Computed values

PBE0-D3(BJ) run on gaseous CdI finished: Cd-I internuclear separation (center-ligand) = 2.688 Å, intrinsic atomic orbital partial charge on the central cadmium = 0.65 e, Bader charge of the central Cd atom = 0.43 e